Simulation summary

| compound | space group | method | G_iso [GPa] | isotropic modulus of elasticity E [GPa] | effective isotropic Poisson ratio | elastic stiffness constant C12 [GPa] | elastic stiffness constant C13 [GPa] | elastic stiffness constant C33 [GPa] | experiment |
|---|---|---|---|---|---|---|---|---|---|
| CsMnBr3 | P63/mmc | r²SCAN | 6.70 | 17.5 | 0.304 | 9.3 | 5.2 | 40.8 | C33 39.3 GPa (single crystal, 298 K, ultrasonic phase comparison) |